First-principles data

breaking of the Ti-O bond in a cluster model of TiO2, Ti(OH)3-OTi(OH)3, on reaction with H3PO4 in the aqueous phase, pathway with the entering group first bound to the metal, at 1 M etchant with 2 more explicit waters by ωB97M-V/C-PCM//B3LYP-D4 (remark: this method missed its lab check; includes the metal's uptake of water; the metal may hold too few waters; forms with a further bridge, which can be much lower, were left out) → Gibbs energy of the reactant complex relative to the separated reactants (25 °C) -26.0 kJ/mol, Gibbs energy of the first transition state relative to the separated reactants (Ti-O forms, 25 °C) -30.7 kJ/mol, Gibbs energy of the intermediate relative to the separated reactants (with the bond whole and a new group other than water on the metal, 25 °C) -47.1 kJ/mol, Gibbs energy of the second transition state relative to the separated reactants (Ti-O breaks, 25 °C) 3.9 kJ/mol, Gibbs energy of the product complex relative to the separated reactants (25 °C) -21.5 kJ/mol
the gas-phase ligand exchange CoCl2 + Al(N(CH3)2)3 → Co(N(CH3)2)Cl + Al(N(CH3)2)2Cl by ωB97M-V//ωB97X-D3(BJ) (remark: not checked against measurements) → reaction enthalpy at 298 K 6.5 kJ/mol, Gibbs energy of reaction at 100 °C and 1 bar -10.7 kJ/mol, Gibbs energy of reaction at 200 °C and 1 bar -15.3 kJ/mol, Gibbs energy of reaction at 300 °C and 1 bar -19.8 kJ/mol, Gibbs energy of reaction at 400 °C and 1 bar -24.3 kJ/mol
unsupported 6-cation-layer Hf0.5Zr0.5O2 (-111) slab cleaved from the monoclinic P21/c phase, Be-doped on Hf sites, 1 Be and 1 O vacancy per 44 Å² cell, Hf and Zr alternating by plane, bare, dopants in the outermost cation layer by PBEsol on r²SCAN+rVV10 geometries (remark: the same calculation in r2SCAN+rVV10 missed its lab check) → segregation energy from the film's middle (negative if favorable) -1.916 eV per Be
interstitial Zn near the a-Al2O3/a-InGa3Zn2O8 interface, 0.7 Å into the amorphous InGa3Zn2O8 from interface 2, bonded to 4 O at charge +2, Fermi level at the VBM of amorphous InGa3Zn2O8, against hcp Zn by r2SCAN meta-GGA (remark: one site in one model; includes a wider rearrangement of the stack; not checked against measurements) → formation energy (charge +2) -3.41 eV